Calculated properties

LaIrRhAs$_{2}$ (lanthanum iridium rhodium arsenide) in P4/nmm, (100) facet, 4.3 Å slab by HISS (remark: doubtful) -> vacuum work function 3.83 eV
Nb$_{2}$SSe$_{3}$ in P-6m2 by r²SCAN+D3(BJ) -> length of lattice vector a 3.425 Å, lattice constant c 25.46 Å
Mg-Y-Au compound Mg$_{2}$YAu in F-43m, substitutional scandium on the yttrium site (Sc$_{\mathrm{Y}}$), 1 out of 8 by PBEsol -> substitution energy E$_{sub}$ 0.12 eV
Pd5SnSe2, Ni substituting for Pd (10-fold site) in a sheet, 1 in 20 by r2SCAN -> substitution energy E$_{sub}$ 0.24 eV